First-principles data

bare Cu(111) versus amorphous HfO2 with 6.7 OH per nm², initial uptake of methoxo(methyl)bis(methylcyclopentadienyl)hafnium after the inhibitor (dimethylamino)trimethylsilane (100 Pa; a full layer wherever it stays), precursor at 10 Pa by transition-state theory on r2SCAN+rVV10 (no better than guessing on published processes) (remark: this method missed its lab check on sticking probabilities; first steps on ideal surfaces, not a film's selectivity; one patch of a glass that a learned potential made; the limits are for a further step that takes 1 s or no time; this approach missed its lab check on selectivity; uptake on Cu(111) may be too high; uptake on HfO2 is rough) => lower limit of log10 of the uptake rate on Cu(111) over that on HfO2 (150 °C) 21.9, lower limit of log10 of the uptake rate on Cu(111) over that on HfO2 (250 °C) 17.6, upper limit of log10 of the uptake rate on Cu(111) over that on HfO2 (150 °C) 27.1, upper limit of log10 of the uptake rate on Cu(111) over that on HfO2 (250 °C) 22.6